Calculated properties

formula; system; functional; remark; (+6/+5) charge transition level above the VBM of amorphous InGaZnO4 [eV]
nitrogen on the oxygen site near the interface of a-SiO2 on a-InGaZnO4; d_int = 1.3 Å (in a-InGaZnO4, from interface #1); HISS; "one site in one model; one charge is only metastable; the glass itself may hold the carrier; includes a wider rearrangement of the stack; a lower state of another sort isn't counted; an unsure charge correction; its depth differs with its charge; the same calculation in HSE06 missed its lab check"; -0.12